We ran r2SCAN+rVV10 on sodium yttrium bromide (P2$_{1}$/c, no. 14) and found that its E$_{f}$ is -1.93 eV per atom.

We ran r2SCAN on Y$_{2}$NiGe (P2$_{1}$/m, no. 11) and found that its lowest antisite pair formation energy is 0.81 eV.

We ran HSE06 on spinel MnRh$_{2}$O$_{4}$ and found that its volume per atom is 11.3 Å^3/atom.

When Ti$_{4}$O (Pm$\bar{3}$m, no. 221) is calculated with r2SCAN, the volume per atom is 14.3 Å^3/atom.

We ran the study of a defect in HSE06 (with r2SCAN's lattice and size correction) on a Cl substitutional on O in K$_{4}$SrU$_{3}$O$_{12}$ (Im$\bar{3}$m, no. 229) and found that its HSE06 donor ionization energy is 1.41 eV and its deepest defect transition level measured from the nearer of the VBM and CBM (HSE06) is 1.41 eV.

When hafnium oxysulfide (P2$_{1}$3, no. 198) is calculated with r2SCAN, the volume per atom is 15.3 Å^3/atom.

When the (001) surface of GdNi2Sn (Pmma) is calculated with r2SCAN, the r2SCAN-calculated hydrogen adsorption energy ΔE_H is -0.066 eV.

We ran r2SCAN+rVV10 on Hg8Cd3RhTe8S4 (Cm) and found that its modulus of rigidity is 11 GPa and its Young's modulus is 30 GPa.

When LuBiO$_{2}$(0001) (R$\bar{3}$m, no. 166) is calculated with r2SCAN, the surface energy is 0.70 J m⁻².

We ran G0W0 with spin-orbit coupling on Rb2HgSnTe4 (I-42m) and found that its calculated bandgap is 1.39 eV.

We ran the study of a defect (r2SCAN, against HSE06's band edges) on Cr on Si's site in 6H-SiC (P63mc) and found that its E$_{form}$ (mid-gap Fermi level, growth conditions favoring the defect) is 1.84 eV and its defect formation energy E$_{f}$ (most stable site, E$_{F}$ at mid-gap, growth conditions favoring the defect) is 1.82 eV.

We ran r2SCAN on Zr$_{3}$BS$_{3}$ (P2$_{1}$/m, no. 11) and found that its net spin moment is 0.00 μB/atom.